- hydroxylated α-Al₂O₃(0001) surface with 15.3 bridging OH groups per nm², band of the O-H stretch of hydrogen-bonded OH bonded to two Al (the higher in wavenumber of 2 such; one mode per cell) at the reacting site before the step O-SiMe3* + ZnEt2 → O-ZnEt* + SiMe3Et (earlier: SiMe3(NMe2) binds at O-H and loses NMe2 as HNMe2), 1.4 nm² surface cell: r²SCAN+rVV10 (remark: such values missed their lab check in r2SCAN+rVV10; rough for a hydrogen-bonded group) fundamental frequency in the Morse oscillator model 3665 1/cm
- α-cristobalite SiO2(101) with 4.9 single silanols per nm², band of the O-H stretch of weakly hydrogen-bonded OH bonded to Si (one mode per cell) at the reacting site after the step O-H* + Si(nPr)(OMe)3 → O-Si(OMe)3* + C3H8, 1.6 nm² cell: r²SCAN+rVV10 (remark: such values missed their lab check in r2SCAN+rVV10; the product may have lower forms; rough for a hydrogen-bonded group) fundamental frequency in the Morse oscillator model 3530 1/cm
- β-Si3N4(0001) with 6.0 NH2 and 6.0 NH per nm², band of the antisymmetric N-H stretch of weakly hydrogen-bonded NH2 bonded to Hf and Si (2 modes per cell) at the reacting site after the step N-HfCl3* + N2H4 → N-HfCl2(NHNH2)* + HCl (earlier: HfCl4 binds at N-H and loses Cl as HCl), 1.5 nm² cell: r²SCAN+rVV10 (remark: such values missed their lab check in r2SCAN+rVV10; the product may have lower forms; rough for a hydrogen-bonded group) fundamental frequency in the Morse oscillator model 3386 1/cm